BiInSe2Te (space group R3m) by DFT (LDA) => calculated band-gap energy 0.22 eV
GaAlNP (space group Pmm2) by DFT (LDA) (remark: doubtful) => D(E) averaged from about 0.2 eV below to about 0.2 eV above E_F 0.038 states/eV per atom
Cu2Se4SnZn (space group I-42m), under biaxial strain of +1.6% in the (001) plane by DFT-PBEsol => total energy per atom referenced to zero strain 2.273 meV/atom, mean in-plane stress σ_∥ (positive = tensile) 1.055 GPa
KLaO6Sn2 (space group P4/mmm) by DFT-PBEsol => electron band mass 0.21 m0
AsInNiZn (space group P3m1) by DFT-r2SCAN (remark: doubtful: it includes the strain energy of another functional's geometry) => formation energy -0.14 eV/atom
Ga4SSeTe2 (space group P3m1) by PET-MAD-S 1.6+D3(BJ) (machine-learned potential) => mean atomic volume 26.5 Å³/atom
Sn2GeSi (space group Pmm2), -0.5% biaxial strain in the (001) plane by r2SCAN+D3(BJ) => D(E) averaged from about 0.2 eV below to about 0.2 eV above E_F 0.032 states/eV per atom, total energy per atom referenced to zero strain 0.456 meV/atom, mean in-plane stress σ_∥ (positive = tensile) -0.522 GPa
SnGeO4 (space group I-4m2) by RPBE => calculated E_g (direct) 1.526 eV
fluorite-type CoSi2 (space group Fm-3m), -4.5% biaxial strain in the (001) plane by DFT-r2SCAN (remark: without LO-TO splitting) => maximum zone-center phonon frequency (no LO-TO splitting) 399 cm^-1
HfSe6VZr (space group P3m1) by DFT-PBEsol => formation energy -0.81 eV/atom
MoN2W (space group P-6m2), under biaxial strain of +2% in the (0001) plane by BLYP => mean atomic volume 11.0 Å³/atom
GeSiW (space group I4mm), under biaxial strain of -0.75% in the (001) plane by SevenNet-l3i5 (machine-learned potential) (remark: without LO-TO splitting) => maximum zone-center phonon frequency (no LO-TO splitting) 417 cm^-1
Al2GaInO6 (space group Cm), under biaxial strain of +3% in the (010) plane by MACE-MPA-0 (machine-learned potential) => mean atomic volume 11.7 Å³/atom
GeN2OSi (space group P21), ε_biax = +2.25% in the (100) plane, all other strains zero by DFT-PBEsol => m_h* (harmonic average over directions) 4.410 m0
spinel FeIn2S4, spin-restricted by DFT (LDA) (remark: doubtful: it includes the strain energy of another functional's geometry) => relative energy vs. the run started from ferromagnetic order 809.2 meV per Fe atom
In3GaAsP3 (space group Pmm2) by DFT-PBEsol => mean atomic volume 24.7 Å³/atom
Sb2SSeTe (space group R3m), -1.5% biaxial strain in the (0001) plane by PBE+D3(BJ) => mean atomic volume 26.5 Å³/atom
fcc Cu, uniaxial strain ∥ [111]: +1% by DFT-r2SCAN => electronic density of states at the Fermi level N(E_F) 0.285 states/eV per atom, mean Fermi speed 11.53 10⁵ m/s, total energy per atom referenced to zero strain 0.748 meV/atom, σ (uniaxial, tension positive) 2.120 GPa
CrI2 (space group P21), +3% biaxial strain in the (010) plane by PET-OMat-S+D3(BJ) (machine-learned potential) => total energy per atom referenced to zero strain 9.708 meV/atom, mean in-plane stress σ_∥ (positive = tensile) 1.567 GPa
BiSb (space group F-43m) by PBE+D4 => mean atomic volume 43.4 Å³/atom
Co2PtRuSi4 (space group R-3m) by BLYP (remark: doubtful: it includes the strain energy of another functional's geometry) => formation energy -0.04 eV/atom
S2Ti (space group P-3m1), ε_biax = +3% in the (0001) plane, all other strains zero by PBE+D3(BJ) (remark: without LO-TO splitting) => maximum zone-center phonon frequency (no LO-TO splitting) 353 cm^-1
C3SiTaTi7 (space group Cm), [001]–[010] shear strain: +3% by RPBE => D(E) averaged from about 0.4 eV below to about 0.4 eV above E_F 0.708 states/eV per atom
AgNi (space group P4/mmm), +2.4% axial strain along [001] at fixed cross-section by DFT-r2SCAN => D(E) averaged from about 0.2 eV below to about 0.2 eV above E_F 1.026 states/eV per atom, mean Fermi speed 3.502 10⁵ m/s, spin polarisation in the vicinity of the Fermi level -67.31 %, largest atomic spin magnetic moment 0.443 μB